DFT results

Compound & Symmetry & Case & Theory & Remark & Result \\
\hline
L12 LaPd$_{3}$ & Pm-3m & r2SCAN-optimized geometry & r2SCAN + spin-orbit coupling & - & product of bulk resistivity and electron mean free path, ρ₀λ, for constant mean free path 18.9 ×10⁻¹⁶ Ω m² \\
NiAs-type IrSn & P63/mmc & - & r2SCAN + spin-orbit coupling & not checked against measurements & ρ₀λ product along a (constant mean free path approximation) 10.1 ×10⁻¹⁶ Ω m²; (ρ₀λ)_c, constant mean free path 15.6 ×10⁻¹⁶ Ω m²; product of bulk resistivity and electron mean free path, averaged over current directions, with constant mean free path 11.4 ×10⁻¹⁶ Ω m² \\
LaRhAs & I4$_{1}$md & r2SCAN-optimized geometry & PBEsol & - & ρ₀λ product along a (constant mean free path approximation) 19.1 ×10⁻¹⁶ Ω m²; (ρ₀λ)_c, constant mean free path 30.2 ×10⁻¹⁶ Ω m²; resistivity × mean free path (constant MFP, based on direction-averaged conductivity) 21.8 ×10⁻¹⁶ Ω m² \\
CsCl-type ScAg & - & - & RPBE & not checked against measurements & product of bulk resistivity and electron mean free path, ρ₀λ, for constant mean free path 10.7 ×10⁻¹⁶ Ω m² \\
Y$_{4}$C$_{5}$ & Pbam & relaxed using the r2SCAN functional, c the shortest axis and b the longest & HSE06 & - & ρ₀λ product along a (constant mean free path approximation) 26.7 ×10⁻¹⁶ Ω m²; (ρ₀λ)_b, constant mean free path 25.6 ×10⁻¹⁶ Ω m²; (ρ₀λ)_c, constant mean free path 16.1 ×10⁻¹⁶ Ω m²; resistivity × mean free path (constant MFP, based on direction-averaged conductivity) 21.6 ×10⁻¹⁶ Ω m² \\
CsCl-type LiAg & - & - & r2SCAN + spin-orbit coupling & not checked against measurements & product of bulk resistivity and electron mean free path, ρ₀λ, for constant mean free path 9.87 ×10⁻¹⁶ Ω m² \\
Y$_{2}$RhSi$_{3}$ & P6$_{3}$/mmc & r2SCAN-optimized geometry & PBEsol & - & ρ₀λ product along a (constant mean free path approximation) 32.7 ×10⁻¹⁶ Ω m²; (ρ₀λ)_c, constant mean free path 27.4 ×10⁻¹⁶ Ω m²; resistivity × mean free path (constant MFP, based on direction-averaged conductivity) 30.7 ×10⁻¹⁶ Ω m² \\
full-Heusler LiPd$_{2}$Ge & - & r2SCAN-optimized geometry & PBEsol & the lattice has imaginary phonons at 295 K in one or more functionals & product of bulk resistivity and electron mean free path, ρ₀λ, for constant mean free path 7.88 ×10⁻¹⁶ Ω m² \\
ScNi$_{4}$Sn & F-43m & r2SCAN-optimized geometry & LAK & - & product of bulk resistivity and electron mean free path, ρ₀λ, for constant mean free path 14.5 ×10⁻¹⁶ Ω m² \\
Cu$_{2}$As & P4/nmm & r2SCAN-optimized geometry & r2SCAN + spin-orbit coupling & - & ρ₀λ product along a (constant mean free path approximation) 9.48 ×10⁻¹⁶ Ω m²; (ρ₀λ)_c, constant mean free path 13.1 ×10⁻¹⁶ Ω m²; resistivity × mean free path (constant MFP, based on direction-averaged conductivity) 10.5 ×10⁻¹⁶ Ω m² \\
YCd3 & Cmcm & r2SCAN structure, axes c < a < b & r2SCAN & - & ρ₀λ product along a (constant mean free path approximation) 19.7 ×10⁻¹⁶ Ω m²; (ρ₀λ)_b, constant mean free path 17.7 ×10⁻¹⁶ Ω m²; (ρ₀λ)_c, constant mean free path 11.9 ×10⁻¹⁶ Ω m²; resistivity × mean free path (constant MFP, based on direction-averaged conductivity) 15.7 ×10⁻¹⁶ Ω m² \\
Hf3P2 & Pnma & r2SCAN structure, axes b < c < a & r2SCAN + spin-orbit coupling & - & ρ₀λ product along a (constant mean free path approximation) 32.1 ×10⁻¹⁶ Ω m²; (ρ₀λ)_b, constant mean free path 32.5 ×10⁻¹⁶ Ω m²; (ρ₀λ)_c, constant mean free path 30.8 ×10⁻¹⁶ Ω m²; resistivity × mean free path (constant MFP, based on direction-averaged conductivity) 31.8 ×10⁻¹⁶ Ω m² \\